Computed values

| compound | space group | case | method | remark | result |
|---|---|---|---|---|---|
| alpha-NaFeO2-type SrHfN2 | R-3m | -2% biaxial strain in the (0001) plane | SCAN | - | atomic volume 13.7 Å^3/atom |
| MgPb5SSe5 | #10 | (001)-plane biaxial strain: +4.5% | DFT-HSE06 | without LO-TO splitting | maximum zone-center phonon frequency (no LO-TO splitting) 210 cm-1 |